C15 CaAl2 (Fd-3m), Ga substituting for Al, 1 in 16 | r2SCAN | substitution energy: -0.22 eV
alpha-gallium sesquioxide(0001) slab, 6.8 Å thick film | PBE | conduction band minimum below the vacuum level: 4.23 eV; vs experiment: Ga2O3 (C2/m): electron affinity 4 eV
BiSb3PO4Cl (Cm) | PBE | direction-averaged hole mass m_h (harmonic mean): 0.788 mₑ
ordered Ge₁.₅Sn₁.₅N₄ (R3̄m, #166), Al on the Sn site, site fraction 1/6 | PBEsol | total magnetic moment per cell: 0.919 Bohr magnetons | maximum site-projected spin moment: 0.057 Bohr magnetons
Sr2CaF6 (P-3m1) | PET-MAD-S 1.6+D3(BJ) (machine-learned potential) (remark: without LO-TO splitting) | ω_max(Γ): 378 cm-1
TaVC₂(112̄0) slab (R3̄m, #166), 6.2 Å thick film | PBE | surface formation energy: 3.16 J/m2
aluminum(III) oxide (Al₂O₃) (R3m, #160), neutral Al-site vacancy (6-fold site), periodic cell with 35 atoms | PBEsol | total magnetic moment per cell: 2.996 Bohr magnetons | maximum site-projected spin moment: 0.417 Bohr magnetons
MgHg2Zn3S6 (Cm), Cd substituting for Zn (site 3 of 3), 1 in 6 | HSE06@PBE | theoretical largest energy gap near the Fermi level: 1.945 eV | theoretical energy separation between the highest filled and lowest empty states: 1.945 eV
GaAlSb2 (R3m), (11-20) surface, 4.4 Å film | RPBE | conduction band minimum below the vacuum level: 3.69 eV
rock-salt YN (Fm-3m), (110) surface, 8.7 Å film | PBE | E_vac − E_F: 2.62 eV
CdSbS₂Br (C2/m, #12) | PBEsol (remark: doubtful: it includes the strain energy of another functional's geometry) | E_f: -0.56 eV/atom
ordered Mg₀.₅Zn₀.₅Se (P3m1, #156) | HSE06 | theoretical largest energy gap near the Fermi level: 2.833 eV | theoretical energy separation between the highest filled and lowest empty states: 2.833 eV